First-principles data

crystal	space group	system	method	lowest optical phonon at the zone centre (negative if imaginary) [cm⁻¹]
2H-SiC	P6₃mc, #186	[112̄0] axis strained uniaxially by -0.5%	GFN1-xTB (tight binding)	232.9
YScAlN3	Imm2	-	DFT-LDA	-224.0